{"compound": "gas-phase atomization of SbH to Sb + H", "method": "ωB97M-V//ωB97X-D3(BJ)", "remark": "not checked against measurements", "bond strength (BDE, 0 K) [eV]": 2.52}
{"compound": "interstitial oxygen near the interface between amorphous Al₂O₃ and the underlying amorphous InGaZn₄O₇", "system": "7.0 Å into the amorphous InGaZn4O7 from interface 2, bonded to 1 In + 3 Zn at charge +2, bonded to 1 Ga + 2 In + 1 Zn at charge -2", "method": "TASK", "remark": "one site in one model; the defect moves or rebonds away from this site; not converged with the cell's size; the same calculation in HSE06 missed its lab check", "defect effective U parameter centered on charge state -1 [eV]": -0.26}
{"compound": "a-InGaZnO₄ at a low density of 5.24 g/cm³", "system": "O atom (bonded to 1 In, 1 Ga and 1 Zn; 3.36 Å from the defect) at an O vacancy (charge +2; the missing O was bonded to 2 Ga and 2 Zn; nearest metals Zn at 1.8 Å, Zn at 2.5 Å, Ga at 2.5 Å, Ga at 2.6 Å and Zn at 3.5 Å)", "method": "HSE06 on r2SCAN geometries", "remark": "such values missed their lab check; a learned potential made the glass; includes a lasting rearrangement of the glass", "¹⁷O quadrupole coupling C_Q (eQV_zz/h) [MHz]": 5.69}
{"compound": "SiH₄* + F* reaction yielding SiH₃* + HF* on the Si-terminated (021) face of TiSi₂ in the C49 structure (axis convention a < c < b)", "method": "harmonic transition-state theory on RPBE//rev-vdW-DF2", "remark": "a lower path, on which other bonds change too, may exist", "log10 of the site-normalized forward rate constant in s⁻¹ at unit coverages, 200 °C": -0.6, "log10 of the site-normalized forward rate constant in s⁻¹ at unit coverages, 300 °C": 1.8, "log10 of the site-normalized forward rate constant in s⁻¹ at unit coverages, 400 °C": 3.5, "log10 of the reverse rate constant in s⁻¹ at 300 °C, per site at unit coverages": 3.0}